Relaxed structures from a DFT study of the etch step *Ga + *NH2 + HI(g) → *Ga-I + NH3(g) (HI turning NH2 into NH3) on GaN(10-10), with one NH2 on each top Ga and one H on each top N

They can include metastable forms, forms that only their symmetry keeps from distorting, and reference structures, such as a clean host or a free molecule. Many lattices were held, and may come from another functional. Learned potentials proposed many of the starting structures, and made any amorphous part.

A slab (48 Ga, 34 H, 1 I and 59 N atoms), relaxed in r2SCAN+rVV10 with the first 72 atoms held:
142
Lattice="10.8451 0 0 -4.9375 9.0948 0 0 0 30" pbc="T T F"
H 2.153 0.94 6
H 4.947 2.454 6.001
H 7.739 3.969 6
H -0.313 5.485 6.001
H 2.476 7.003 6
H 5.271 8.517 6.001
H 4.32 0.944 6.148
H 7.113 2.458 6.148
H -0.94 3.975 6.149
H 1.854 5.49 6.149
H 4.644 7.007 6.148
H -3.407 8.523 6.148
N 1.445 0.383 6.471
N 4.237 1.899 6.471
N 7.03 3.414 6.471
N -1.023 4.93 6.472
N 1.769 6.446 6.472
N 4.561 7.962 6.471
H 8.385 1.216 7.479
H 0.332 2.733 7.479
H 3.125 4.248 7.479
H 5.918 5.764 7.479
H -2.135 7.279 7.479
H 0.656 8.796 7.479
Ga 1.394 0.711 8.309
Ga 4.186 2.227 8.309
Ga 6.979 3.743 8.309
Ga -1.074 5.258 8.309
Ga 1.718 6.775 8.31
Ga 4.51 8.29 8.309
N 8.537 0.934 8.448
N 0.484 2.45 8.448
N 3.276 3.966 8.448
N 6.068 5.481 8.448
N -1.985 6.997 8.448
N 0.807 8.513 8.448
Ga 6.809 0.778 9.312
N 3.084 0.95 9.274
Ga -1.244 2.294 9.312
N 5.876 2.466 9.274
Ga 1.548 3.81 9.312
N 8.668 3.982 9.274
Ga 4.341 5.326 9.312
N 0.615 5.498 9.275
Ga -3.712 6.841 9.312
N 3.407 7.013 9.274
Ga -0.92 8.357 9.312
N 6.199 8.529 9.274
N 7.122 0.198 11.127
Ga 2.79 1.514 11.105
N -0.93 1.714 11.127
Ga 5.582 3.03 11.106
N 1.862 3.23 11.127
Ga 8.374 4.546 11.106
N 4.654 4.745 11.127
Ga 0.321 6.062 11.106
N -3.399 6.261 11.127
Ga 3.113 7.577 11.106
N -0.607 7.777 11.128
Ga 5.905 9.093 11.105
Ga 5.421 0.001 12.048
N 1.697 0.198 12.031
Ga 8.213 1.517 12.047
N 4.489 1.714 12.031
Ga 0.16 3.033 12.048
N 7.282 3.229 12.032
Ga 2.952 4.549 12.048
N -0.771 4.745 12.031
Ga 5.745 6.064 12.048
N 2.021 6.261 12.031
Ga -2.309 7.58 12.048
N 4.813 7.777 12.031
Ga 1.395 0.757 13.867
N 8.52 0.956 13.874
Ga 4.185 2.277 13.865
N 0.465 2.47 13.875
Ga 6.98 3.789 13.865
N 3.253 3.987 13.874
Ga -1.073 5.308 13.866
N 6.049 5.502 13.882
Ga 1.719 6.826 13.868
N -2.005 7.022 13.889
Ga 4.51 8.336 13.866
N 0.786 8.535 13.884
Ga 6.823 0.761 14.802
N 3.097 0.955 14.793
Ga 9.609 2.275 14.799
N 5.886 2.471 14.784
Ga 1.553 3.79 14.797
N -2.164 3.992 14.789
Ga 4.344 5.302 14.802
N 0.625 5.509 14.796
Ga 7.136 6.817 14.81
N 3.42 7.02 14.791
Ga -0.909 8.338 14.813
N 6.212 8.532 14.792
Ga 10.825 0.015 16.611
N 7.128 0.201 16.624
Ga 2.787 1.55 16.609
N 9.908 1.711 16.621
Ga 5.579 3.054 16.607
N 1.847 3.233 16.622
Ga 8.366 4.556 16.615
N 4.631 4.739 16.624
Ga 0.323 6.076 16.622
Ga 3.116 7.599 16.616
N 7.437 6.26 16.659
N -0.608 7.778 16.67
N 1.709 0.191 17.485
N 4.509 1.696 17.493
N 7.304 3.199 17.483
N -0.75 4.716 17.491
N 2.043 6.244 17.499
N 4.841 7.741 17.506
Ga 8.229 1.488 17.603
Ga 0.169 2.984 17.592
Ga 2.95 4.508 17.6
Ga 5.739 5.999 17.627
Ga -2.319 7.579 17.555
Ga 0.52 9.08 17.613
H 1.541 0.549 18.433
H 4.329 2.068 18.434
H 7.069 3.612 18.404
H 1.877 6.621 18.44
H 4.671 8.122 18.445
H -0.935 5.024 18.451
N 8.625 0.847 19.334
N 0.489 2.335 19.331
N 3.205 3.83 19.34
N 5.977 5.124 19.265
N 0.991 8.529 19.356
H 5.159 4.581 19.535
H 7.951 0.13 19.603
H -0.215 1.639 19.579
H 2.5 3.124 19.554
H 0.259 7.957 19.769
H 6.001 0.234 19.982
H 8.578 1.563 20.054
H 0.464 3.043 20.059
H 3.157 4.52 20.083
H 6.302 5.663 20.056
I -2.13 7.04 20.094

A slab (48 Ga, 34 H, 1 I and 59 N atoms), relaxed in r2SCAN+rVV10 with the first 72 atoms held:
142
Lattice="10.8451 0 0 -4.9375 9.0948 0 0 0 30" pbc="T T F"
H 2.153 0.94 6
H 4.947 2.454 6.001
H 7.739 3.969 6
H -0.313 5.485 6.001
H 2.476 7.003 6
H 5.271 8.517 6.001
H 4.32 0.944 6.148
H 7.113 2.458 6.148
H -0.94 3.975 6.149
H 1.854 5.49 6.149
H 4.644 7.007 6.148
H -3.407 8.523 6.148
N 1.445 0.383 6.471
N 4.237 1.899 6.471
N 7.03 3.414 6.471
N -1.023 4.93 6.472
N 1.769 6.446 6.472
N 4.561 7.962 6.471
H 8.385 1.216 7.479
H 0.332 2.733 7.479
H 3.125 4.248 7.479
H 5.918 5.764 7.479
H -2.135 7.279 7.479
H 0.656 8.796 7.479
Ga 1.394 0.711 8.309
Ga 4.186 2.227 8.309
Ga 6.979 3.743 8.309
Ga -1.074 5.258 8.309
Ga 1.718 6.775 8.31
Ga 4.51 8.29 8.309
N 8.537 0.934 8.448
N 0.484 2.45 8.448
N 3.276 3.966 8.448
N 6.068 5.481 8.448
N -1.985 6.997 8.448
N 0.807 8.513 8.448
Ga 6.809 0.778 9.312
N 3.084 0.95 9.274
Ga -1.244 2.294 9.312
N 5.876 2.466 9.274
Ga 1.548 3.81 9.312
N 8.668 3.982 9.274
Ga 4.341 5.326 9.312
N 0.615 5.498 9.275
Ga -3.712 6.841 9.312
N 3.407 7.013 9.274
Ga -0.92 8.357 9.312
N 6.199 8.529 9.274
N 7.122 0.198 11.127
Ga 2.79 1.514 11.105
N -0.93 1.714 11.127
Ga 5.582 3.03 11.106
N 1.862 3.23 11.127
Ga 8.374 4.546 11.106
N 4.654 4.745 11.127
Ga 0.321 6.062 11.106
N -3.399 6.261 11.127
Ga 3.113 7.577 11.106
N -0.607 7.777 11.128
Ga 5.905 9.093 11.105
Ga 5.421 0.001 12.048
N 1.697 0.198 12.031
Ga 8.213 1.517 12.047
N 4.489 1.714 12.031
Ga 0.16 3.033 12.048
N 7.282 3.229 12.032
Ga 2.952 4.549 12.048
N -0.771 4.745 12.031
Ga 5.745 6.064 12.048
N 2.021 6.261 12.031
Ga -2.309 7.58 12.048
N 4.813 7.777 12.031
Ga 1.394 0.758 13.864
N 8.519 0.955 13.885
Ga 4.186 2.275 13.869
N 0.466 2.472 13.877
Ga 6.98 3.788 13.864
N 3.255 3.986 13.878
Ga -1.074 5.301 13.867
N 6.047 5.501 13.874
Ga 1.717 6.825 13.866
N -2.003 7.017 13.882
Ga 4.513 8.336 13.867
N 0.786 8.538 13.886
Ga 6.822 0.759 14.811
N 3.093 0.952 14.794
Ga -1.23 2.273 14.811
N 5.89 2.47 14.792
Ga 1.556 3.787 14.805
N 8.678 3.982 14.786
Ga 4.349 5.307 14.799
N 0.628 5.505 14.79
Ga 7.137 6.818 14.803
N 3.416 7.021 14.791
Ga -0.917 8.333 14.807
N -4.63 8.536 14.79
Ga 10.834 0.013 16.614
Ga 2.772 1.531 16.612
N -0.916 1.72 16.638
Ga 5.586 3.059 16.61
N 1.856 3.226 16.638
Ga 8.363 4.558 16.609
N 4.65 4.745 16.624
Ga 0.314 6.073 16.614
N 7.426 6.249 16.621
Ga 3.118 7.595 16.618
N 7.119 0.2 16.66
N -0.612 7.779 16.655
N 1.723 0.157 17.505
N 4.496 1.708 17.478
N 7.304 3.194 17.504
N -0.76 4.725 17.475
N 2.042 6.233 17.488
N 4.836 7.751 17.488
Ga 5.415 0.006 17.553
Ga 8.257 1.476 17.637
Ga 0.168 3.025 17.606
Ga 2.976 4.506 17.592
Ga 5.744 6.034 17.602
Ga -2.301 7.5 17.616
H 4.319 2.074 18.423
H 7.144 3.561 18.449
H -0.994 5.136 18.397
H 1.867 6.542 18.449
H 4.617 8.18 18.407
H 1.551 0.442 18.469
N 8.798 0.777 19.288
N 3.304 3.861 19.334
N -2.061 6.666 19.271
N 0.279 2.661 19.449
N 6.034 5.398 19.355
H 5.439 4.603 19.572
H -2.886 6.144 19.566
H 9.494 1.412 19.686
H 2.453 3.422 19.68
H 0.931 1.998 19.847
H 8.057 0.639 19.964
H 3.523 4.595 20.001
H -1.699 7.212 20.041
H 0.245 3.474 20.054
H 5.866 6.088 20.081
I 0.66 8.649 20.099
